Within r²SCAN, trigonal ScInNP in P3m1, #156 is found to have a mean atomic volume of 19.6 Å3/atom.
monoclinic GeSi<sub>3</sub>C<sub>3</sub>Sn in Cm, #8 (uniaxially strained by +3% along [100]) was studied in GGA-PBE, where its theoretical lowest direct band-gap energy E<sub>dir</sub> equals 0.259 eV.
monoclinic Zn<sub>2</sub>Cd<sub>3</sub>S<sub>3</sub>Se<sub>2</sub> in Cm, #8 (under +3.38% shear between [001] and [010]) was studied in GGA-PBEsol, where its hole effective mass (harmonic mean over directions) equals 0.255 m_e, its total energy per atom referenced to zero strain equals 1.510 meV atom⁻¹ and its stress in shear equals 0.612 GPa.
Within PET-OMAD-S+D3(BJ) (machine-learned potential), monoclinic Al<sub>2</sub>Cu<sub>2</sub>S<sub>3</sub>Se in C2, #5 (remark: without LO-TO splitting) is found to have a top zone-centre optical mode of 447 1/cm.
BrF3 in Cmc21 (+1% uniaxial strain along [001]) was studied in r²SCAN+D3(BJ), where its mass per unit volume equals 3.771 g/cm³ and its maximum first-shell bond length around bromine equals 1.802 Å.
orthorhombic ordered PtGe<sub>0.5</sub>Si<sub>0.5</sub> in Pmc2<sub>1</sub>, #26 (under biaxial strain of -1% in the (001) plane) was studied in GGA-PBEsol, where its density of states within about 0.2 eV of the Fermi energy equals 0.231 states/eV per atom, its total energy per atom referenced to zero strain equals 2.530 meV atom⁻¹ and its mean biaxial stress (tension positive) equals -2.596 GPa.
W3MoSe8 in Pmm2 (-0.75% biaxial strain in the (010) plane) was studied in HSEsol, where its theoretical E<sub>g</sub> equals 1.30 eV.
orthorhombic InBAsSb in Pmm2, #25 (under biaxial strain of +1% in the (001) plane) was studied in RPBE, where its density of states within about 0.2 eV of the Fermi energy equals 0.450 states/eV per atom, its average electron speed at the Fermi level equals 6.306 10⁵ m/s, its total energy per atom referenced to zero strain equals 1.159 meV atom⁻¹ and its mean biaxial stress (tension positive) equals 0.744 GPa.
trigonal Li<sub>2</sub>F in P-3m1, #164 (uniaxially strained by -1.6% along [11-20]) was studied in GGA-PBEsol (remark: doubtful), where its density of states within about 0.2 eV of the Fermi energy equals 0.133 states/eV per atom.
Within revPBE, NaLaTi2O6 in P4/mmm (remark: doubtful: it includes the strain energy of another functional's geometry) is found to have a formation enthalpy of -2.85 eV atom⁻¹.
Within LDA+U, FeSbO4 in F222 is found to have a largest on-site spin moment of 4.005 μ_B.
orthorhombic ordered Hf<sub>0.5</sub>Ti<sub>0.5</sub>Ge in Pmma, #51 was studied in GGA-PBEsol, where its lattice parameter a equals 7.549 Å, its length of lattice vector b equals 3.790 Å, its unit cell dimension c equals 4.727 Å, its mass per unit volume equals 9.127 g/cm³, its average distance from each atom to its closest neighbor equals 2.676 Å and its min. Ti–1NN distance equals 2.676 Å.